formula, space group, method, result
RbAl₂Br₈, C2/m, r²SCAN+rVV10, formation energy -1.24 eV per atom
La4MgNi, F-43m, DFT-r2SCAN, states at the Fermi level per eV per atom of its element (La 5d) 1.05; states at the Fermi level per eV per atom of its element (La 4f) 0.096; states at the Fermi level per eV per atom of its element (Ni 3d) 0.35
K5SbO4F2, Amm2, DFT-HSE06, theoretical least direct gap 4.82 eV; theoretical band gap with spin-orbit coupling 4.83 eV; theoretical least direct gap with spin-orbit coupling 4.83 eV
RhAl₆, Cmcm, DFT-r2SCAN, reflectance (450 nm) 70 %; reflectance (550 nm) 69 %; reflectance (633 nm) 69 %; reflectance (650 nm) 68 %
Cu₂(SO₄)₃, C2/c, DFT-HSE06, theoretical band gap 1.49 eV
La₃Ge₅, Cmcm, DFT-r2SCAN, permittivity at 633 nm (ε1) 7.7; permittivity at 633 nm (ε2) 16
Ce₂AlVO₆, P2₁/c, r²SCAN+U, hole mass (at 19° from the normal to the bc plane) 12 m_e; hole mass (at 19° from c) 15 m_e; hole mass (along b) 20 m_e
TiCo₄Rh, F-43m, DFT-r2SCAN, nearest neighbours (Co–Co) 2.34 Å; nearest neighbours (Co–Rh) 2.75 Å; nearest neighbours (Ti–Co) 2.75 Å